Computed values

When Ta5NbMo6 [Immm] is calculated with DFT-r2SCAN, the spectral position of the reflectivity minimum is 490 nm and the R at the reflectance dip is 49 %.